{"formula": "2H-AlN", "case": "Hf_Al-Sc_Al, charge -1, spin 1, about Cs symmetry, nucleus: N with 3 Al at 1.86 to 1.87 Å, 1 Sc at 2.13 Å and 1 Hf at 2.79 Å, 2.79 Å from the atom with the most spin", "xc": "DD-PBE0 on HSE06 geometries", "isotropic ¹⁴N hyperfine coupling a [MHz]": 1.46, "axial ¹⁴N hyperfine coupling b (A∥ = a + 2b) [MHz]": -0.62, "quadrupole coupling eQVzz/h of ¹⁴N [MHz]": -1.19, "net spin on the atom (in its Voronoi cell) [electrons]": 0.074}
{"formula": "beta-Si₃N₄", "case": "Al_Si-Hf_Si, charge 0, spin 1/2, about Cs symmetry, nucleus: N with 3 Si at 1.75 to 1.77 Å, 2.83 Å from the atom with the most spin, mean of 2 alike", "xc": "r2SCAN on HSE06 geometries", "remark": "in a test radical the isotropic part was over 25% off the all-electron value", "isotropic ¹⁴N hyperfine coupling a [MHz]": 9.86, "axial ¹⁴N hyperfine coupling b (A∥ = a + 2b) [MHz]": 6.11}
{"formula": "sinoite (Si₂N₂O)", "case": "B_Si-N_O, charge 0, spin 1, about C1 symmetry, nucleus: N with 1 B at 1.56 Å and 2 Si at 1.72 Å, 2.47 Å from the atom with the most spin", "xc": "r2SCAN on HSE06 geometries", "remark": "in a test radical the isotropic part was over 25% off the all-electron value", "isotropic ¹⁴N hyperfine coupling a [MHz]": 7.09, "axial ¹⁴N hyperfine coupling b (A∥ = a + 2b) [MHz]": 2.77}
{"formula": "α-GaN", "case": "As_N-Hᵢ, charge 0, spin 1/2, about Cs symmetry, nucleus: N with 4 Ga at 1.94 to 1.95 Å, 4.82 Å from the atom with the most spin, mean of 2 alike", "xc": "r2SCAN on HSE06 geometries", "remark": "this charge is never the stable one; in a test radical the isotropic part was over 25% off the all-electron value", "isotropic ¹⁴N hyperfine coupling a [MHz]": 4.41, "axial ¹⁴N hyperfine coupling b (A∥ = a + 2b) [MHz]": 0.21}
{"formula": "c-BN", "case": "Si_B-Va_N, charge 0, spin 1, about C3v symmetry, nucleus: N with 4 B at 1.56 to 1.58 Å, 3.39 Å from the atom with the most spin, mean of 3 alike", "xc": "PBEsol on HSE06 geometries", "isotropic ¹⁴N hyperfine coupling a [MHz]": -0.85, "axial ¹⁴N hyperfine coupling b (A∥ = a + 2b) [MHz]": 0.40, "net spin on the atom (in its Voronoi cell) [electrons]": 0.006}